Calculated properties

crystal & symmetry & system & method & remark & ΔE_sub [eV] \\
\hline
1T-titanium disulfide & P-3m1 & rhenium atom occupying a titanium lattice site (ReTi), site fraction 1/9 & DFT-r2SCAN & doubtful: it includes the strain energy of another functional's geometry & 4.02 \\
Al6C3N2 & R-3m & boron atom occupying a carbon lattice site (BC) (4-fold site), site fraction 1/12 & PBEsol+D3(BJ) & doubtful: it includes the strain energy of another functional's geometry & 2.23 \\
Ga2S2Te & I41md & antimony atom occupying a tellurium lattice site (SbTe), site fraction 1/8 & r2SCAN+D3(BJ) & - & 1.28 \\
La2YNi & P4mm & platinum atom occupying a nickel lattice site (PtNi), site fraction 1/8 & r2SCAN+rVV10 & - & -1.95 \\
barium zirconate & I4/mcm & hydrogen atom occupying an oxygen lattice site (HO) (6-fold site), site fraction 1/24 & r2SCAN+rVV10 & - & 5.92 \\
Pd3In7 & Im-3m & gold atom occupying a palladium lattice site (AuPd), site fraction 1/12 & DFT-HSE06 & doubtful & 1.02 \\
HfSn3SSe7 & P3m1 & antimony atom occupying a selenium lattice site (SbSe) (site 4 of 7), site fraction 1/21 & rMS-RPBEl & doubtful: it includes the strain energy of another functional's geometry & 1.56 \\
MgSc2Au4Al & R-3m & lithium atom occupying a magnesium lattice site (LiMg), site fraction 1/4 & DFT-r2SCAN & - & 0.18 \\
Ta2NbCN2 & Cm & hafnium atom occupying a tantalum lattice site (HfTa) (site 2 of 4), site fraction 1/12 & r2SCAN+SOC & - & 0.22 \\
InGa4Al3Se8 & P3m1 & germanium atom occupying an aluminum lattice site (GeAl) (site 1 of 3), site fraction 1/12 & PET-OMat-S+D3(BJ) (machine-learned potential) & - & 1.47 \\
Ge3Sb2SeTe5 & P1 & bismuth atom occupying a germanium lattice site (BiGe) (site 2 of 3), site fraction 1/9 & rVV10 & doubtful & -0.04 \\
InBiTe2 & R3m & thallium atom occupying an indium lattice site (TlIn), site fraction 1/7 & DFT-PBEsol & - & -0.24 \\
Mn2Fe2Co & I4/mmm & vanadium atom occupying a manganese lattice site, site fraction 1/10 & PET-OMat-S (machine-learned potential) & - & -0.57 \\
nickel tantalate & P42/mnm & germanium atom occupying a nickel lattice site (GeNi), site fraction 1/4 & BEEF-vdW & doubtful: it includes the strain energy of another functional's geometry & 0.05 \\
HfZr4Zn3 & P4/mmm & titanium atom occupying a zirconium lattice site (TiZr) (next to 4 Hf, 4 Zn and 4 Zr), site fraction 1/16 & r2SCAN+SOC & doubtful: it includes the strain energy of another functional's geometry & 0.17 \\
In5AlP6 & Pmm2 & mercury atom occupying an indium lattice site (HgIn) (site 2 of 3), site fraction 1/10 & SCAN+rVV10 & doubtful: it includes the strain energy of another functional's geometry & 1.71 \\
Sc5Al3 & C2/m & Zn substituting for Al (next to 12 Sc), 1 in 12 & r2SCAN+SOC & doubtful: it includes the strain energy of another functional's geometry & 0.60 \\
Na3TeH & P63/mmc & phosphorus atom occupying a tellurium lattice site (PTe), site fraction 1/6 & PET-OMat-S (machine-learned potential) & - & 2.40 \\
Zr2Ni12Si7 & P-3 & gallium atom occupying a silicon lattice site (GaSi) (6-fold site), site fraction 1/14 & DFT-r2SCAN & - & 0.24 \\
PtIn2 & Fm-3m & sodium atom occupying an indium lattice site (NaIn), site fraction 1/16 & SCAN & doubtful: it includes the strain energy of another functional's geometry & 0.53 \\
In4Ga3N7 & Cm & sulfur atom occupying a nitrogen lattice site (SN) (site 6 of 7), site fraction 1/21 & DFT (LDA) & doubtful: it includes the strain energy of another functional's geometry & 0.59 \\
Cu2InSeS2 & Cc & arsenic atom occupying a selenium lattice site (AsSe), site fraction 1/6 & PET-OMat-S (machine-learned potential) & - & 1.05 \\
ScAgGe & P-6m2 & gallium atom occupying a germanium lattice site (GaGe), site fraction 1/12 & DFT-HSE06 & - & -0.04 \\
Rh5Al & Cmmm & zinc atom occupying an aluminum lattice site (ZnAl), site fraction 1/6 & PET-MAD-S 1.6 (machine-learned potential) & - & 1.33 \\
MgTi3C & Pm-3m & tin atom occupying a magnesium lattice site (SnMg), site fraction 1/8 & DFT-r2SCAN & - & -1.83 \\
Hf5In3 & P63/mcm & zirconium atom occupying a hafnium lattice site (ZrHf) (8-fold site), site fraction 1/20 & r2SCAN+SOC & doubtful: it includes the strain energy of another functional's geometry & -0.20 \\
Ca2Rh4AlSi3 & C222 & antimony atom occupying a silicon lattice site (SbSi) (4-fold site), site fraction 1/9 & MS-PBEl & doubtful: it includes the strain energy of another functional's geometry & 0.17 \\
strontium digermanide & R-3m & tin atom occupying a germanium lattice site (SnGe) (site 1 of 2), site fraction 1/16 & DFT (LDA) & doubtful: it includes the strain energy of another functional's geometry & 0.03 \\
Hf5FeSb2 & C2/c & zinc atom occupying an iron lattice site (ZnFe), site fraction 1/4 & DFT-HSE06 & doubtful: it includes the strain energy of another functional's geometry & -0.98 \\
Mg5In4Ga & P4/mmm & Pb substituting for In (site 2 of 2), 1 in 16 & PET-OMAD-S (machine-learned potential) & - & 0.17 \\
Co3AgCu2 & Cm & rhodium atom occupying a cobalt lattice site (RhCo) (next to 4 Ag, 5 Co and 3 Cu), site fraction 1/18 & DFT-PBEsol & - & -0.09 \\
Cu3AsS4 & I-42m & Te substituting for As, 1 in 5 & r2SCAN+rVV10 & - & 1.32 \\